Calculated properties

crystal  space group  method  shear modulus [GPa]  Young's modulus [GPa]  experimental value
Mn2GaB2  Cmmm  r2SCAN meta-GGA  106  253  -
HgIn4Te3  P2/c  r2SCAN+rVV10  12  34  -
Ba5Co5O14  P-3m1  r2SCAN meta-GGA  57  147  -
TiS  P-6m2  DFT-LDA  117  284  -
Bi2O2Se  I4/mmm  r2SCAN meta-GGA  27  74  Young's modulus = 59.9 GPa
NiAs2O6  P-31m  r2SCAN meta-GGA  97  246  -
Zr4GaN2  Cmcm  r2SCAN meta-GGA  100  253  -
HfGe  Pnma  DFT (PBEsol)  75  191  -